Simulation summary

r2SCAN+rVV10 run on As2Se3 in the amorphous state, reaction As-Se + H2O → As-OH + H-Se of one molecule with one As-Se bond, at one 2.4 Å bond picked for a low transition state and for a low product, with the attacked As bonded to 3 Se, and the leaving Se to 2 As at an angle of 86° to the bond, in the product (remark: a learned potential made the glass; the molecule falls apart with next to no barrier) finished: Bader charge of the attacked As = 0.95 e, Bader charge of the leaving Se = -0.12 e, Bader charge of the molecule's O = -1.22 e, Bader charge of the transferred H = -0.04 e